Calculated properties

According to r2SCAN meta-GGA, the (011̄2) lutetium oxide surface [R3̄c] has a valence band maximum below the vacuum level of 4.89 eV.